monoclinic HfO2, interstitial oxygen, at the allowed chemical potentials that minimize its formation energy by r²SCAN with HSE06 band edges => E_f(q = +2, EF = E_VBM) 1.15 eV, E_f(q = +1, EF = E_VBM) 1.83 eV
monoclinic ZrO2, niobium at the zirconium position, at the allowed chemical potentials that minimize its formation energy by r²SCAN with HSE06 band edges => E_f(q = +1, EF = E_VBM) -3.48 eV, E_f(q = 0, EF = E_VBM) 0.45 eV, E_f(q = -1, EF = E_VBM) 4.85 eV
monoclinic AlVO4 (space group C2/m), molybdenum at the vanadium position, at the allowed chemical potentials that minimize its formation energy by r²SCAN with HSE06 band edges (remark: further charges may be stable) => E_f(q = +1, EF = E_VBM) -2.73 eV, E_f(q = 0, EF = E_VBM) 0.41 eV, E_f(q = -1, EF = E_VBM) 4.97 eV
rhombohedral RbLuO2 (space group R-3m), interstitial lutetium, at the allowed chemical potentials that minimize its formation energy by r²SCAN with HSE06 band edges (remark: further charges may be stable) => E_f(q = +3, EF = E_VBM) -2.26 eV, E_f(q = +2, EF = E_VBM) 1.51 eV